With DFT-HSE06, we obtain for BaBiSbB2O7 (R3) a CBM effective mass of 0.60 mₑ.
With HISS, we obtain for tetragonal Na2CdSiSe4 (I-42m) a CBM effective mass of 0.22 mₑ.